Simulation summary

LaRhPd4 (Cmmm, orthorhombic) was studied in DFT (r2SCAN), where its states at the Fermi level equals 0.79 per eV per atom.
Within DFT (r2SCAN), Zr6SbN (R-3, rhombohedral) is found to have a states at the Fermi level of 0.72 per eV per atom.
Tl3ThNp2Te6 (C2/m, monoclinic) was studied in r²SCAN+rVV10, where its states at the Fermi level equals 0.35 per eV per atom.
Within r²SCAN+rVV10, Sr4InBi8 (Pmm2, orthorhombic) is found to have a states at the Fermi level of 0.33 per eV per atom.